In2NbCl6 (P2_1/c, no. 14)
functional: r2SCAN+rVV10
mean Bader basin volume (In): 28.6 Å³
mean Bader basin volume (Nb): 11.9 Å³
mean Bader basin volume (Cl): 28.3 Å³

CaAu3Ga3 (P2_1/m, no. 11)
functional: r2SCAN
mean Bader basin volume (Ca): 13.4 Å³
mean Bader basin volume (Au): 24.5 Å³
mean Bader basin volume (Ga): 16.0 Å³

Ba3CuNb2O9 (C2/m, no. 12)
functional: r2SCAN+U
mean Bader basin volume (Ba): 21.5 Å³
mean Bader basin volume (Cu): 9.2 Å³
mean Bader basin volume (Nb): 8.9 Å³
mean Bader basin volume (O): 12.8 Å³

RbK2OI (P4/mmm, no. 123)
functional: r2SCAN+rVV10
mean Bader basin volume (Rb): 27.8 Å³
mean Bader basin volume (K): 22.6 Å³
mean Bader basin volume (O): 21.9 Å³
mean Bader basin volume (I): 58.0 Å³

CuNb13O33 (C2/m, no. 12)
functional: r2SCAN
mean Bader basin volume (Cu): 21.7 Å³
mean Bader basin volume (Nb): 9.4 Å³
mean Bader basin volume (O): 15.3 Å³

MgNiZn (I4mm)
functional: r2SCAN
mean Bader basin volume (Mg): 5.8 Å³
mean Bader basin volume (Ni): 19.0 Å³
mean Bader basin volume (Zn): 17.5 Å³

Hf6ZrTi2 (P6/mmm, no. 191)
functional: r2SCAN
mean Bader basin volume (Hf): 23.5 Å³
mean Bader basin volume (Zr): 17.2 Å³
mean Bader basin volume (Ti): 17.0 Å³

CsYTe4 (P4/nbm, no. 125)
functional: r2SCAN+rVV10
mean Bader basin volume (Cs): 40.7 Å³
mean Bader basin volume (Y): 16.4 Å³
mean Bader basin volume (Te): 40.2 Å³

SrAg2CuF6 (P2_1/c, no. 14)
functional: r2SCAN+U
mean Bader basin volume (Ag): 19.5 Å³
mean Bader basin volume (Sr): 16.6 Å³
mean Bader basin volume (Cu): 9.0 Å³
mean Bader basin volume (F): 13.7 Å³

Ni2PdP (Cmcm)
functional: r2SCAN
mean Bader basin volume (Ni): 10.2 Å³
mean Bader basin volume (Pd): 15.0 Å³
mean Bader basin volume (P): 11.9 Å³

Rb2Ba3Br8 (C2/m)
functional: r2SCAN+rVV10
mean Bader basin volume (Rb): 29.7 Å³
mean Bader basin volume (Ba): 28.6 Å³
mean Bader basin volume (Br): 46.5 Å³

Zn3Al4 (P6/mmm, no. 191)
functional: r2SCAN
mean Bader basin volume (Zn): 15.7 Å³
mean Bader basin volume (Al): 15.7 Å³